When Si on Hf's site next to W on Hf's site in monoclinic HfO2 [P21/c] (in its lowest form at each charge) is calculated with HSE06 (remark: not checked against measurements), the relaxation volume in charge state 0 is -3.7 Å³.
When an O atom (bonded to 1 In and 2 Zn; 1.90 Å from the defect) at interstitial H (charge +1; as a hydroxyl; nearest metals Zn at 2.3 Å, Zn at 2.3 Å, Zn at 2.6 Å, Zn at 2.9 Å and In at 3.0 Å) in amorphous indium-zinc oxide (1:1 In:Zn) is calculated with r2SCAN (remark: such values missed their lab check; a learned potential made the glass), the ¹⁷O QCC (C_Q) is 4.28 MHz and the quadrupole asymmetry parameter η is 0.87.
We ran RPBE//r2SCAN+rVV10 on the reaction Al(CF3COO)3* → Al vacancy + Al(CF3COO)3(g) at a top Al atom (originally bonded to 6 F) on (01$\bar{1}$2) surface of α-AlF$_3$ at its hexacoordinate site (1.92 nm² cell) (remark: not checked against measurements; a state may be metastable) and found that its desorption energy (E$_{des}$) of the etch product is 1.19 eV.
When an O atom (bonded to 1 In and 3 Ga at 1.90 to 2.19 Å) in amorphous indium-gallium oxide (2:1 In:Ga) (defect-free, quenched sample 7) is calculated with r2SCAN with semicore states (remark: such values missed their lab check; a learned potential made the glass), the ¹⁷O QCC (C_Q) is 2.01 MHz.